Computed values

r2SCAN gives interstitial F next to interstitial H in monoclinic ZrO2 (space group P21/c) (charge 0, C1 symmetry, local vibrational mode: the highest of 2, mainly a stretch of O-H) (remark: the structure may be metastable in r2SCAN; the neighbours' giving way would lower it by roughly 2%) an anharmonic fundamental wavenumber (along this mode alone) of 3413 cm-1, an anharmonic first-overtone wavenumber of 6627 cm-1, an anharmonic fundamental wavenumber (with D in place of H) of 2521 cm-1, an anharmonic H/D wavenumber ratio of 1.354 and an anharmonic change of the wavenumber (from the harmonic one) of -5.3 %.
B3LYP-D4/C-PCM gives the second transition state in the aqueous cleavage of the Ge-Ge bond of Ge(GeH3)3-GeH3 (a cluster model of germanium) by water (3 further explicit waters, in pure water, direct path with no adduct; at this point: H transfer) a Ge-Ge distance (bond to the leaving group) of 4.189 Å and a magnitude of the imaginary frequency of 586 cm-1.
r2SCAN predicts that the IDB* inversion domain boundary on (11-20) in hexagonal cadmium(II) sulfide (space group P6_3mc) has an expansion normal to the fault of 0.118 Å.
LDA gives Sr-deficient SrTiO3 perovskite (1 Sr vacancy and 2 H on interstitial sites per 8 f.u.) (configuration: lowest-energy found, stress: none, space group: Pm, axes: pseudocubic (a ≤ b ≤ c)) (remark: the same calculation in r2SCAN+rVV10 missed its lab check; the cell is polar, so this may be a frozen ferroelectric's response; omits the quantum motion that keeps real SrTiO3 non-polar) a soft-mode frequency along a of 52 cm-1, a soft-mode frequency along b of 62 cm-1, a soft-mode frequency along c of 96 cm-1, a soft-mode share of the ionic permittivity along a of 0.15, a soft-mode share of the ionic permittivity along b of 0.10 and a soft-mode share of the ionic permittivity along c of 0.14.